DFT results

r2SCAN gives Ru (Fm-3m) (in shear on (111) along [1-10], other stresses relaxed) (remark: not checked against measurements; approximate; only a few wavevectors were tested) an ideal strength (true stress, limited by phonon instability) of 14.7 GPa and a critical engineering shear strain γc for the first lattice instability of 9.4 %.

r2SCAN predicts that Cu (Fm-3m) (in tension along [211], other stresses relaxed) (remark: not checked against measurements; approximate; only a few wavevectors were tested) has a critical true stress σc (elastic instability occurs first) of 10.5 GPa and a nominal tensile strain at the onset of instability of 8.1 %.

r2SCAN gives PtAl2 (Fm-3m) (fluorite-type structure, under a constant hydrostatic pressure of 8 GPa, in shear on (001) along [110], other stresses relaxed, stress and strain counted from the hydrostatic state) (remark: not checked against measurements; approximate; only a few wavevectors were tested) an ideal strength (true stress, limited by phonon instability) of 4.20 GPa and a critical engineering shear strain γc for the first lattice instability of 8.7 %.

r2SCAN predicts that Ag (Fm-3m) (in shear on (111) along [-1-12], other stresses relaxed) (remark: not checked against measurements; approximate; only a few wavevectors were tested) has a critical true stress σc (elastic instability occurs first) of 3.22 GPa and a critical engineering shear strain γc for the first lattice instability of 12.8 %.

r2SCAN gives RuO2 (P42/mnm) (rutile-type structure, in tension along [110], other stresses relaxed) (remark: not checked against measurements; run without spin, though a magnetic state lies lower at the highest stress; approximate; only a few wavevectors were tested) an ideal strength (true stress, limited by phonon instability) of 17.3 GPa and a nominal tensile strain at the onset of instability of 4.3 %.